DFT results

- BaZrO3 in R-3c, Ta on the Zr site (Ta_{Zr}), site fraction 1/6: hybrid DFT (HSE06) (remark: doubtful) net spin moment of the cell 0.500 μB, largest spin moment on one atom 0.146 μB
- Na3LuCl6 in R-3, neutral Lu-on-Na antisite (Lu_{Na}) (site 1 of 2), 30 atoms per supercell: DFT (r2SCAN) net spin moment of the cell 2 μB
- MoSTe in Pnma, N on the S site (N_{S}), site fraction 1/8: rVV10 (remark: doubtful) net spin moment of the cell 0.333 μB, largest spin moment on one atom 0.047 μB
- ZrRhSb in F-43m, Pb substituting for Sb, 25% Pb: DFT (LDA) (remark: doubtful) net spin moment of the cell 0.000 μB, largest spin moment on one atom 0.000 μB
- Ga7Te10 in R32, Fe substituting for Te (site 1 of 5), 1 in 20: DFT-PBEsol net spin moment of the cell 2 μB, largest spin moment on one atom 2.035 μB
- InSiTe3 in P-31m, Tl on the Si site (Tl_{Si}), x_Tl = 25%: r2SCAN+D3(BJ) (remark: doubtful: the moment doesn't fit the electron count, so bands are partly filled on this k-mesh) net spin moment of the cell 0.556 μB, largest spin moment on one atom 0.064 μB
- KNa2AsS4 in I-42m, neutral vacancy on the As sublattice (V_{As}), 32 atoms per supercell: DFT-PBEsol net spin moment of the cell 1 μB, largest spin moment on one atom 0.132 μB
- InAl4PAs4 in R3m, Ge on the As site (Ge_{As}) (site 3 of 4), site fraction 1/16: DFT (r2SCAN) (remark: doubtful: the moment doesn't fit the electron count, so bands are partly filled on this k-mesh) net spin moment of the cell 0.556 μB, largest spin moment on one atom 0.092 μB
- SrCaNI in P63mc, S substituting for I, 1 in 8: optB86b-vdW net spin moment of the cell 1 μB, largest spin moment on one atom 0.217 μB
- NaTl3Br4 in Cmmm, Te substituting for Br (next to 2 Na and 4 Tl), 25% Te: DSH (remark: doubtful) net spin moment of the cell 0.167 μB, largest spin moment on one atom 0.090 μB
- RbScHgF6 in P312, O on the F site (O_{F}), x_O = 2.78%: DFT-PBEsol net spin moment of the cell 1 μB, largest spin moment on one atom 0.735 μB
- cubic SrTiO3, Co on the Ti site (Co_{Ti}), site fraction 1/8: PBEsol+U+SOC net spin moment of the cell 4.979 μB, largest spin moment on one atom 3.352 μB, largest orbital moment on one atom, in size 0.111 μB
- ZrI2, S on the I site (S_{I}) (site 1 of 2) in a sheet, site fraction 1/24: WC net spin moment of the cell 1 μB, largest spin moment on one atom 0.273 μB
- CsKS in P4/nmm, neutral vacancy on the K sublattice (V_{K}), 24 atoms per supercell: vdW-DF-C09 net spin moment of the cell 0.936 μB, largest spin moment on one atom 0.159 μB
- Rb2ZrClBr5 in I4mm, S on the Cl site (S_{Cl}), site fraction 1/4: DFT (LDA) net spin moment of the cell 1 μB, largest spin moment on one atom 0.703 μB
- SnS2 in R-3m, Ag substituting for Sn (site 1 of 2), 1 in 12: HISS (remark: doubtful) net spin moment of the cell 0.500 μB, largest spin moment on one atom 0.102 μB